Computed values

Cu3NbTeSe3 (R3m), at 300 K
functional: r²SCAN
frequency below which heat is carried (50%): 35 cm-1
frequency below which heat is carried (90%): 69 cm-1

Ti3Bi2La2O12 (I4/mmm), negative charge carriers (e⁻)
functional: r2SCAN+SOC
highest power factor over relaxation time (300 K): 5.7 ×10¹⁰ W/(m K² s)
highest power factor over relaxation time (600 K): 18 ×10¹⁰ W/(m K² s)
highest power factor over relaxation time (900 K): 33 ×10¹⁰ W/(m K² s)

Mg2BaO3 (Immm), calculated at 300 K
functional: r²SCAN
lattice thermal conductivity within one 100 nm grain (a): 7.3 W/(m K)
lattice thermal conductivity within one 100 nm grain (b): 7.8 W/(m K)
lattice thermal conductivity within one 100 nm grain (c): 4.6 W/(m K)

SnMgCu2Te4 (I-4)
functional: r2SCAN+rVV10
rms displacement at 298 K (Te, c): 0.116 Å
rms displacement at 298 K (Te, perpendicular to c): 0.115 Å

TaP (I41md)
functional: r²SCAN
remark: may be too low, without LO-TO splitting
highest phonon frequency: 432 cm-1

Ti3O5 (C2/m), calculated at 600 K
functional: r2SCAN+U
median free path (heat carriers): 10 nm
median speed (heat carriers): 3.8 km/s
median lifetime (heat carriers): 2.3 ps

NiBaTeO6 (P312), calculated at 300 K
functional: r2SCAN+U
frequency below which heat is carried in 100 nm grains (50%): 95 cm-1
frequency below which heat is carried in 100 nm grains (90%): 269 cm-1

PtMg2Sr (Cmcm)
functional: r²SCAN
percent change of axes for 1 percent of volume (a): 0.22
percent change of axes for 1 percent of volume (b): 0.51
percent change of axes for 1 percent of volume (c): 0.27

WSnCu6Se8 (F-43m), calculated at 300 K
functional: r²SCAN
lattice thermal conductivity: 5.8 W/(m K)
isotopically pure lattice thermal conductivity: 5.8 W/(m K)
lattice thermal conductivity in 100 nm grains: 2.2 W/(m K)
lattice thermal diffusivity: 3.3 mm²/s
isochoric heat capacity: 1.75 MJ/(m³ K)
heat capacity weighted anharmonic linewidth percent of frequency: 2.4

MoU3Tl2O12 (C2/m)
functional: r2SCAN+U
magnetisation: 0.070 T

Y2O2(CO3) (Cmcm)
functional: r²SCAN
electron Frohlich coupling: 3.28
electron polaron binding: 225 meV
electron polaron mass: 2.3 m_e
hole Frohlich coupling: 4.09
hole polaron binding: 278 meV
hole polaron mass: 4.6 m_e

InYS2 (R3m)
functional: r2SCAN+SOC
undoped Seebeck coefficient (600 K): 344 μV/K
undoped Seebeck coefficient (900 K): 266 μV/K